First-principles data

1. dissociation of IrOCl₄⁻ into IrCl₄⁻ and O in the gas phase: ωB97M-V//ωB97X-D3(BJ) (remark: not checked against measurements; unsure, as CCSD(T) disagrees) energy of dissociation at 0 K 2.83 eV
2. dissociation of ZrH₃⁻ into ZrH₂⁻ and H in the gas phase: ωB97M-V//ωB97X-D3(BJ) (remark: not checked against measurements; a ground state's spin is unsure) energy of dissociation at 0 K 3.14 eV
3. gas-phase process CF₃CH₂OH⁻ → CF₃⁻ + CH₂OH (parent anion made up of loosely bound fragments), parent molecule: 2,2,2-trifluoroethanol: ωB97M-V//ωB97X-D3(BJ) (remark: not checked against measurements; the ion is at best metastable) energy of dissociation at 0 K 1.96 eV
4. gas-phase dissociation Hf(NHMe)4⁺ → Hf(NHMe)3⁺ + NHMe: ωB97M-V//ωB97X-D3(BJ) (remark: not checked against measurements) energy of dissociation at 0 K 2.32 eV
5. reaction Ga(OH)⁺(g) → Ga⁺(g) + OH(g): ωB97M-V//ωB97X-D3(BJ) (remark: not checked against measurements) energy of dissociation at 0 K 0.93 eV
6. gas-phase reaction Ru(CO)(PF₃)⁻ → Ru(CO) + PF₃⁻: ωB97M-V//ωB97X-D3(BJ) (remark: not checked against measurements; unsure, as CCSD(T) disagrees) energy of dissociation at 0 K 3.43 eV
7. reaction TiCl(NH₂)₂⁺(g) → TiCl(NH₂)⁺(g) + NH₂(g): ωB97M-V//ωB97X-D3(BJ) (remark: not checked against measurements) energy of dissociation at 0 K 3.79 eV
8. gas-phase dissociation InMe(O2CH)⁺ → In(O2CH) + CH3⁺: ωB97M-V//ωB97X-D3(BJ) (remark: not checked against measurements) energy of dissociation at 0 K 3.75 eV